Simulation summary

compound  space group  system  method  remark  result
zincite (ZnO)  -  Li dopant on a Zn site, in its lowest form at each charge  DD-r²SCAN  unreliable, as a carrier is only weakly bound; not checked against measurements  lowest principal value of the elastic dipole (positive if it expands the crystal) (charge 0) -5.3 eV; middle principal value of the elastic dipole (positive if it expands the crystal) (charge 0) -3.2 eV; highest principal value of the elastic dipole (positive if it expands the crystal) (charge 0) -2.8 eV
fluorite-type CoSi₂  Fm-3m, No. 225  complex of an Ag dopant on a Co site and a vacancy on the Co sublattice, in the lowest form on its migration path  r²SCAN  not checked against measurements  lowest principal value of the elastic dipole (positive if it expands the crystal) 6.4 eV; middle principal value of the elastic dipole (positive if it expands the crystal) 9.3 eV; highest principal value of the elastic dipole (positive if it expands the crystal) 10.1 eV